Calculated properties

Formula; Space group; System; Functional; Isotropic hyperfine parameter A_iso of ¹⁴N [MHz]; Dipolar hyperfine coupling T of ¹⁴N (A∥ = A_iso + 2T) [MHz]; ¹⁴N nuclear quadrupole coupling constant [MHz]; η_Q; Spin-up minus spin-down electron count in the atom's Voronoi cell [electrons]; Site-projected net spin of s character (PAW sphere) [electrons]
wurtzite AlN; P63mc; Ga on Al's site next to Zn on Al's site, charge +1, spin 1, about Cs symmetry, nucleus: N with 3 Al at 1.91 Å and 1 Zn at 2.15 Å, with the most spin; HSE06; 7.51; 13.3; 5.07; 0.05; 0.570; 0.013